Calculated properties

* ThCr2Si2-type BaPd2As2: r2SCAN meta-GGA DOS near EF (about ±0.4 eV) 0.461 states/eV per atom
* tetragonal Si4C (space group I-4m2, no. 119), substitutional antimony on the silicon site (Sb_Si) (site 5 of 5), x_Sb = 2.5%: r2SCAN meta-GGA DOS near EF (about ±0.4 eV) 0.081 states/eV per atom